{"formula": "dissociative electron capture by gaseous GeF3 to give GeF2 + F⁻", "xc": "CCSD(T)//ωB97X-D3(BJ)", "remark": "not checked against measurements", "thermochemical threshold at 0 K [eV]": -0.48}
{"formula": "electron-impact ion-pair formation from gas-phase CH3CHFCH3 giving CH3CFCH3⁺ and H⁻", "case": "parent molecule: 2-fluoropropane", "xc": "B2GP-PLYP-D3(BJ)//ωB97X-D3(BJ)", "remark": "not checked against measurements", "thermochemical threshold at 0 K [eV]": 10.62}